Calculated properties

HCN adsorbed on the Rh (100) facet
functional: rev-vdW-DF2
smallest bond length between C of the adsorbate and Rh of the surface: 2.07 angstrom
smallest bond length between N of the adsorbate and Rh of the surface: 1.97 angstrom
C–H bond distance in the adsorbate: 1.10 angstrom
C–N bond distance in the adsorbate: 1.34 angstrom